First-principles data

We ran r2SCAN on MgScSi (I4/mmm, No. 139) and found that its formation energy per atom is -0.53 eV atom⁻¹.